DFT results

Q: What does transition-state theory on optB88-vdW//r2SCAN+rVV10 give for the reaction O-[C5H13O2Si]* + Hf(NMe2)4 → O-Hf(NMe2)3* + [C5H13O2Si]NMe2* (Hf(NMe2)4 = tetrakis(dimethylamido)hafnium) at a full inhibitor layer of trimethoxy(propyl)silane (bound by Si(nPr)(OMe)3 + H* → SiC5H13O2* + CH4O; 2.5 per nm²), less one molecule per cell, on amorphous HfO2 with 6.7 OH per nm² (1.19 nm² cell, gas at 10 Pa) (remark: not checked against measurements; from a constrained structure, not a true saddle; one patch of a glass that a learned potential made; the true top may be higher; with estimated vibrations)?
A: The log10 k_fwd (k_fwd in s⁻¹, adsorbed reactant) at 250 °C is -8.5.

Task: estimate the transition-state theory on optB88-vdW//r2SCAN+rVV10 result for the reaction CF3COOH → O2CCF3* + H* (opening one of the surface's Si-O bonds) on a-SiO2 with a surface OH coverage of 4.1 per nm² (1.45 nm² cell, gas at 10 Pa) (remark: r2SCAN+rVV10 missed its lab check on sticking probabilities; a lower path may exist; one patch of a glass that a learned potential made; the slab has a lower form; with estimated vibrations).
Answer: log10 k_fwd (k_fwd in s⁻¹, adsorbed reactant) at 250 °C -3.1

Q: What does transition-state theory on optB88-vdW//r2SCAN+rVV10 give for the reaction Mo(C6H6)* + H2 → MoH(C6H6·H)* on amorphous Al2O3 surface with 7.2 OH groups per nm² after chemisorption of Mo(C6H6)2 as Mo(C6H6)* with elimination of C6H6 (1.11 nm² cell, gas at 10 Pa) (remark: not checked against measurements; a lower path may exist; one patch of a glass that a learned potential made; the precursor's own reaction is doubtful; the slab has a lower form; with estimated vibrations)?
A: The log10 k_fwd (k_fwd in s⁻¹, adsorbed reactant) at 250 °C is 3.0.

Task: estimate the transition-state theory on rev-vdW-DF2//r2SCAN+rVV10 result for the reaction Ru(chd)(CO)3 → RuC9H8O3(NH2)* (in which the surface's Si-N bond parts, with what it took from the surface in brackets; Ru(chd)(CO)3 = tricarbonyl(1,3-cyclohexadiene)ruthenium) on amorphous Si3N4 with 4.3 NH2 and 4.3 NH per nm² (1.16 nm² cell, gas at 10 Pa) (remark: this method missed its lab check on sticking probabilities; its edge-sharing tetrahedra may be unusually reactive; one patch of a glass that a learned potential made; the slab has a lower form; with estimated vibrations).
Answer: log10 k_fwd (k_fwd in s⁻¹, adsorbed reactant) at 250 °C -4.8

Q: What does transition-state theory on rev-vdW-DF2//r2SCAN+rVV10 give for the reaction MoCl5 → MoCl5* (between the inhibitors) at a full inhibitor layer of butylamine (bound by BuNH2 → C4H10N* + ½ H2; 6.1 per nm²), less one molecule per cell, on clean (110) surface of tungsten (1.48 nm² cell, gas at 10 Pa) (remark: not checked against measurements; from a constrained structure, not a true saddle; the adsorbed precursor is ionized, so this holds only at about one per cell; the top may be a constrained point on the way into the layer; with estimated vibrations)?
A: The log10 k_fwd (k_fwd in s⁻¹, adsorbed reactant) at 400 °C is 5.0.

Task: estimate the transition-state theory on rev-vdW-DF2//r2SCAN+rVV10 result for the reaction [C2H5S]* + Ru(tmm)(CO)3 → [C2H5S]Ru(tmm)(CO)2* + CO (Ru(tmm)(CO)3 = tricarbonyl(trimethylenemethane)ruthenium) at a full inhibitor layer of ethanethiol (bound by EtSH → C2H5S* + ½ H2; 6.3 per nm²) on clean (0001) surface of ruthenium (1.57 nm² cell, gas at 10 Pa) (remark: not checked against measurements; from a constrained structure, not a true saddle; with estimated vibrations).
Answer: log10 k_fwd (k_fwd in s⁻¹, adsorbed reactant) at 250 °C -37.6